First-principles data

Formula & Space group & System & Theory & N(E) within ~0.4 eV of EF [states/eV per atom] \\
\hline
Pt3SnS4Se4 & P3m1 & S_Pt^{0} center (site 2 of 3), supercell of 48 atoms & rVV10 & 0.181 \\
TiMoN & P4/nmm & W substituting for Mo, 1 in 8 & LAK & 0.525 \\